First-principles data

ordered W₀.₅Mo₀.₅Si₂ in P4/mmm, no. 123 was studied in PBE, where its density of states within about 0.4 eV of the Fermi level equals 0.135 states/eV per atom. Al1 Hf2 Ru3 in P3̄m1, no. 164 was studied in LDA, where its density of states within about 0.4 eV of the Fermi level equals 0.382 states/eV per atom. Within PBEsol, B_C (next to 4 V and 2 W) in C2 V1 W1 in Pmm2, no. 25 (12.5% B substitution) is found to have a density of states within about 0.4 eV of the Fermi level of 0.733 states/eV per atom. Neutral V_Nb in ordered Ta₀.₅Nb₀.₅C in P6̄m2, no. 187 (32-atom host supercell) was studied in PBE, where its density of states within about 0.4 eV of the Fermi level equals 0.323 states/eV per atom. Pt1 Ru1 in P4/mmm, no. 123 (ε_biaxial = -1.6%, strain plane (001)) was studied in r2SCAN, where its density of states within about 0.4 eV of the Fermi level equals 1.243 states/eV per atom. Mo1 Se8 Ta1 W2 in Pmm2, no. 25 was studied in GFN1-xTB (tight binding), where its density of states within about 0.4 eV of the Fermi level equals 0.389 states/eV per atom. ZrRuP in Pnma was studied in PBEsol, where its density of states within about 0.4 eV of the Fermi level equals 0.554 states/eV per atom. A neutral Ta vacancy (site 2 of 2) in TaC in P63mc (32-atom cell) was studied in PBEsol, where its density of states within about 0.4 eV of the Fermi level equals 0.382 states/eV per atom. Within PBEsol, Al2 Nb1 Ru4 Ti1 in R3̄m, no. 166 is found to have a density of states within about 0.4 eV of the Fermi level of 0.463 states/eV per atom. ordered Sn₀.₁₂₅Ge₀.₆₂₅Si₀.₂₅ in P3m1, no. 156 was studied in BLYP, where its density of states within about 0.4 eV of the Fermi level equals 0.100 states/eV per atom. Si2CGe in R3m was studied in LDA, where its density of states within about 0.4 eV of the Fermi level equals 0.207 states/eV per atom. Within PBE, W_Mo (site 2 of 2) in Mo1 N2 Ta1 in P3m1, no. 156 (substitution level 1/8) is found to have a density of states within about 0.4 eV of the Fermi level of 0.312 states/eV per atom. Within PBE, titanium(IV) carbide in P6₃/mmc, no. 194 is found to have a density of states within about 0.4 eV of the Fermi level of 0.138 states/eV per atom. Within LDA, Mo1 N2 Ti1 in P3̄m1, no. 164 is found to have a density of states within about 0.4 eV of the Fermi level of 0.335 states/eV per atom. Within r²SCAN+SOC, a neutral Ge interstitial in SnSi4C2Ge3 in Cm (30-atom cell) is found to have a density of states within about 0.4 eV of the Fermi level of 0.040 states/eV per atom. Cd substituting for Au in AuAg in R-3m (12.5% Cd) was studied in PBE, where its density of states within about 0.4 eV of the Fermi level equals 0.301 states/eV per atom. A neutral Sn vacancy in SnPt2Te6 in P-3m1 (36-atom cell) was studied in PBE (remark: doubtful: the average over energy may be far from the value at the Fermi level itself, and can even change the other way), where its density of states within about 0.4 eV of the Fermi level equals 0.453 states/eV per atom. ordered Ta₀.₅Nb₀.₅N in P321, no. 150 was studied in RPBE (remark: doubtful), where its density of states within about 0.4 eV of the Fermi level equals 0.129 states/eV per atom. Within r2SCAN, Al_Si (next to 2 Si, 3 Ti and 4 Zr) in ordered Zr₀.₅Ti₀.₅Si in P2₁/m, no. 11 (25% Al substitution) is found to have a density of states within about 0.4 eV of the Fermi level of 0.436 states/eV per atom. Pb_Hf (site 1 of 2) in ordered Hf₀.₇₅Zr₀.₂₅N in Imm2, no. 44 (16.7% Pb substitution) was studied in PBEsol, where its density of states within about 0.4 eV of the Fermi level equals 0.282 states/eV per atom. Within WC, Zn_Al in Al1 Ba1 Ge1 in P6̄m2, no. 187 (1 in every 8, with +2.25% equibiaxial strain parallel to (0001) in the ordered crystal's frame) is found to have a density of states within about 0.4 eV of the Fermi level of 0.534 states/eV per atom. Within LDA, Al1 Co4 Ti1 in F4̄3m, no. 216 is found to have a density of states within about 0.4 eV of the Fermi level of 1.283 states/eV per atom. O_C (site 3 of 3) in C5 Mo3 Ta2 in P6̄m2, no. 187 (6.67% O substitution) was studied in PBEsol, where its density of states within about 0.4 eV of the Fermi level equals 0.371 states/eV per atom. Within PBEsol, hcp gold (remark: doubtful) is found to have a density of states within about 0.4 eV of the Fermi level of 0.321 states/eV per atom. Ba1 Ca1 Nb1 O6 Ti1 in Pmmm, no. 47 was studied in PBE, where its density of states within about 0.4 eV of the Fermi level equals 0.209 states/eV per atom. Within PBEsol, neutral V_C (next to 4 Hf and 2 Ta) in C2 Hf1 Ta1 in P4/mmm, no. 123 (32-atom host supercell) is found to have a density of states within about 0.4 eV of the Fermi level of 0.267 states/eV per atom. A neutral C interstitial in Ti2SiGe in P-6m2 (36-atom cell) was studied in TPSS, where its density of states within about 0.4 eV of the Fermi level equals 0.582 states/eV per atom. A neutral Pt vacancy in PtNiGeSi in P21/m (32-atom cell) was studied in r²SCAN+rVV10, where its density of states within about 0.4 eV of the Fermi level equals 0.353 states/eV per atom. A neutral N interstitial in Mg2AlB6 in P6/mmm (36-atom cell) was studied in RPBE, where its density of states within about 0.4 eV of the Fermi level equals 0.143 states/eV per atom. Within PBEsol, Nd1 Rh2 Si2 in I4/mmm, no. 139 is found to have a density of states within about 0.4 eV of the Fermi level of 0.461 states/eV per atom. Zr substituting for Hf (4-fold site) in Hf3Ge2 in P4/mbm (16.7% Zr) was studied in r2SCAN, where its density of states within about 0.4 eV of the Fermi level equals 0.588 states/eV per atom. Within r2SCAN, Sc substituting for Ta (15-fold site) in Ti3Ta2Si3 in Ama2 (12.5% Sc) is found to have a density of states within about 0.4 eV of the Fermi level of 0.648 states/eV per atom.